crystal & space group & theory & result \\
\hline
tetragonal manganese thiogallate & I$\bar{4}$, No. 82 & r2SCANh & ΔE$_{f}$ -0.98 eV/atom \\
La3Sc5O12 & Ia-3d & HSE & net spin moment 0.00 μ_B/atom \\
tetragonal Sr$_{8}$Al$_{11}$NbO$_{24}$Se$_{2}$ & P$\bar{4}$, No. 81 & r²SCAN & shear modulus of elasticity 34 GPa; E 90 GPa \\
monoclinic GaAl$_{2}$P$_{3}$ & Cc, No. 9 & r2SCAN, quasi-harmonic to first order & mean linear thermal expansion coefficient at 300 K from r2SCAN 4.0 ppm/K; average linear thermal expansion coefficient from 300 to 1000 K calculated with r2SCAN 4.9 ppm/K; r2SCAN-calculated mean Grüneisen constant at 300 K 0.62; r2SCAN thermal pressure coefficient at 300 K 1.05 MPa/K \\